{"formula": "Ti2Co3Al", "sg": "Cmmm", "case": "(100)-oriented surface, 4.1 Å film", "xc": "GGA-PBEsol", "surface energy per unit area [J m⁻²]": 2.3}
{"formula": "BaMgCu2", "sg": "R-3m", "case": "(11-20)-oriented surface, 9.0 Å film", "xc": "HSE", "remark": "doubtful: it includes the strain energy of another functional's geometry", "surface energy per unit area [J m⁻²]": 0.6}
{"formula": "RuAgCu2", "sg": "P3m1", "case": "(11-20)-oriented surface, 4.0 Å film", "xc": "r²SCAN", "remark": "doubtful", "surface energy per unit area [J m⁻²]": 1.6}
{"formula": "VNbO4", "sg": "Cmm2", "case": "(010)-oriented surface, 10.0 Å film", "xc": "HSE", "remark": "doubtful: it includes the strain energy of another functional's geometry", "surface energy per unit area [J m⁻²]": 0.5}
{"formula": "ScVO3", "sg": "R-3", "case": "(0001)-oriented surface, 9.3 Å film", "xc": "AM05", "remark": "doubtful: it includes the strain energy of another functional's geometry", "surface energy per unit area [J m⁻²]": 1.1}
{"formula": "YWN3", "sg": "C2/m", "case": "(010)-oriented surface, 7.1 Å film", "xc": "MS-PBEl", "remark": "doubtful: it includes the strain energy of another functional's geometry", "surface energy per unit area [J m⁻²]": 1.2}
{"formula": "Sr2In3Bi2", "sg": "C2/m", "case": "(110)-oriented surface, 4.7 Å film", "xc": "optB88-vdW", "remark": "doubtful: it includes the strain energy of another functional's geometry", "surface energy per unit area [J m⁻²]": 0.5}
{"formula": "C54 TiGe2", "sg": "Fddd", "case": "(010) surface, 4.3 Å film", "xc": "LDA", "surface energy per unit area [J m⁻²]": 1.8}